Simulation summary

With MACE-MPA-0 (machine-learned potential), we obtain for RbScHf2O6 in #123 a formation energy per atom of -3.17 eV atom⁻¹.

With MACE-MPA-0 (machine-learned potential), we obtain for BaPdRhGe2 in #5 a formation energy per atom of -0.70 eV atom⁻¹.

Calculations on MgCuF6 in #12 with MS-PBEl (remark: doubtful: it includes the strain energy of another functional's geometry) yield a formation energy per atom of -1.76 eV atom⁻¹.

Calculations on RuCo8 in #139 with DFT-LDA (remark: doubtful: it includes the strain energy of another functional's geometry) yield a formation energy per atom of 0.10 eV atom⁻¹.

Calculations on YNi2C2 in #70 with HSE yield a formation energy per atom of 0.08 eV atom⁻¹.

With r²SCAN, we obtain for Ti2Co2Al in #71 a formation energy per atom of -0.37 eV atom⁻¹.

With GGA-PBEsol, we obtain for Ba5Ga5Ge in #187 a formation energy per atom of -0.49 eV atom⁻¹.

Calculations on Fe5Ni4Si3 in #44 (Imm2 order with 67% unlike pairs) with GGA-PBEsol yield a formation energy per atom of -0.34 eV atom⁻¹.

Calculations on AgAuNiSn in #156 with rSCAN (remark: doubtful: it includes the strain energy of another functional's geometry) yield a formation energy per atom of 0.18 eV atom⁻¹.

Calculations on CaGeAs2O8 in C2/m with HSE yield a formation energy per atom of -1.78 eV atom⁻¹.

With DFT-LDA, we obtain for ZrW2Se4Te2 in #156 (remark: doubtful: it includes the strain energy of another functional's geometry) a formation energy per atom of -0.56 eV atom⁻¹.

With r²SCAN+rVV10, we obtain for Mo2Zr2S5Te3 in P3m1 a formation energy per atom of -1.01 eV atom⁻¹.

Calculations on ordered VS0.5Se1.5 in #25 with SOGGA (remark: doubtful: it includes the strain energy of another functional's geometry) yield a formation energy per atom of -0.75 eV atom⁻¹.

Calculations on PdV2Se6 in #12 with DFT-LDA (remark: doubtful: it includes the strain energy of another functional's geometry) yield a formation energy per atom of -0.56 eV atom⁻¹.

With PET-MAD-S 1.6 (machine-learned potential), we obtain for Au2GeSe3 in #36 (remark: doubtful: it relaxed to a cell whose proportions differ from the given one's by over 8%) a formation energy per atom of -0.14 eV atom⁻¹.

With HSE, we obtain for NaBiS2 in #160 a formation energy per atom of -0.73 eV atom⁻¹.

Calculations on ordered BeSiP1.5As0.5 in #1 (P1 order with 58% unlike pairs) with PET-OMat-S+D3(BJ) (machine-learned potential) yield a formation energy per atom of -0.29 eV atom⁻¹.

With PET-OMat-S (machine-learned potential), we obtain for NbCu2Al in #194 a formation energy per atom of -0.07 eV atom⁻¹.

With GGA-PBEsol, we obtain for CaLaMn4Ge4 in #123 a formation energy per atom of -0.41 eV atom⁻¹.

With GGA-PBEsol, we obtain for NdGeSi in Cmcm a formation energy per atom of -0.53 eV atom⁻¹.

With GGA-PBEsol, we obtain for ordered Zn0.8Cd0.2S0.8Te0.2 in #87 a formation energy per atom of -0.41 eV atom⁻¹.

With HSE, we obtain for C3H9Br2ITe in C2/c a formation energy per atom of -0.22 eV atom⁻¹.

Calculations on ordered Mg0.5Cd0.25Zn0.25O in #65 with DFT-LDA yield a formation energy per atom of -2.40 eV atom⁻¹.

Calculations on CaCoSn in P4/nmm with PET-OMat-S (machine-learned potential) yield a formation energy per atom of -0.31 eV atom⁻¹.